First-principles data

Suzuki-type Cl₈Li₆Mg, neutral Cl vacancy defect (6-fold site), 30-atom supercell by GGA-PBEsol → mean outward NN displacement Δr around the defect -0.019 Å, maximum host-atom displacement Δr_max 0.028 Å
spinel MnO₄Rh₂, neutral Mn vacancy defect, 28-atom supercell by r²SCAN → mean outward NN displacement Δr around the defect 0.148 Å, maximum host-atom displacement Δr_max 0.149 Å
ordered In₀.₅Ga₀.₅N (space group R3m), neutral N vacancy defect (next to 3 Ga and 1 In), 28-atom supercell by GGA-PBEsol → mean outward NN displacement Δr around the defect 0.053 Å, maximum host-atom displacement Δr_max 0.334 Å
NbWS4 (space group P-6m2), neutral W-on-Nb antisite, 24-atom cell by PBE+D3(BJ) → mean outward NN displacement Δr around the defect -0.035 Å, maximum host-atom displacement Δr_max 0.051 Å